When a neutral Ca monovacancy (8-fold site) in Ca<sub>3</sub>Au<sub>4</sub>Sn in R-3m, #166 (32-atom supercell, elemental reference states) is calculated with MACE-MPA-0 (machine-learned potential), the formation energy is 2.16 eV.